First-principles data

Q: What does r2SCAN give for orthorhombic WRh [Pnma]?
A: The formation energy from the elements is -0.1 eV/atom.

Q: What does r2SCAN give for tetragonal MgPd2Cu [P4/mmm]?
A: The calculated density is 8.80 g/cm^3, the energy relative to competing phases is 7 meV/atom, the cohesive energy Ec is 3.92 eV/atom and the DOS at the Fermi level is 0.23 per eV per atom.

Task: estimate the r2SCAN result for monoclinic lanthanum tantalate (LaTaO4) [P2/c].
Answer: stabilization energy due to electron self-trapping 0.48 eV, self-trapped electron level depth 1.37 eV and energy level below the CBM of an electron self-trapped on Ta 1.37 eV

Task: estimate the r2SCAN result for cubic Co4GaAl3 [Im-3m].
Answer: net magnetization 0.0 μ_B/atom